DFT results

CaSiF6 [R-3] | PET-MAD-S 1.6 (machine-learned potential) | lowest zone-center optical phonon frequency (negative if imaginary) 97.10 1/cm